Calculations on Ba₂Sr₆RhPt (space group Fm-3m) with r²SCAN yield a plasma frequency of 2.41 eV, a rms Fermi velocity of 3.95 ×10⁵ m/s, a resistivity times mean free path of 35.4 ×10⁻¹⁶ Ω m² and a spin polarisation of current of -25 %.